First-principles data

Calculations on monoclinic NiP2 (C2/c) with r²SCAN yield a bulk modulus K of 120 GPa.
With r²SCAN, we obtain for LuNi4B (P6/mmm) a bulk modulus K of 184 GPa.
With r2SCAN+rVV10, we obtain for AgInTe2 (Ibam) a bulk modulus K of 24 GPa. When AgInTe2 (chalcopyrite, I-42d) is measured, the bulk modulus is 29.6 GPa.
With r²SCAN, we obtain for CoAlSi (I4/mmm) a bulk modulus K of 162 GPa.
Calculations on HgTlSi7As (P3m1) with r2SCAN+rVV10 yield a bulk modulus K of 42 GPa.
Calculations on NiCr2GeO6 (R3) with r2SCAN+U yield a bulk modulus K of 227 GPa.
Calculations on Fe5Si3O12 (R-3c) with r2SCAN+U yield a bulk modulus K of 163 GPa.
Calculations on BaPd(SeO3)2 (C2/c) with r2SCAN+rVV10 yield a bulk modulus K of 46 GPa.
Calculations on BaRh2SnGe (P4/nmm) with r²SCAN yield a bulk modulus K of 62 GPa.
Calculations on ReIrSi2 (P21) with r2SCAN+rVV10 yield a bulk modulus K of 214 GPa.
Calculations on V3B4 (Immm) with r²SCAN yield a bulk modulus K of 293 GPa.
With r2SCAN+U, we obtain for double perovskite Lu2CoMnO6 a bulk modulus K of 196 GPa.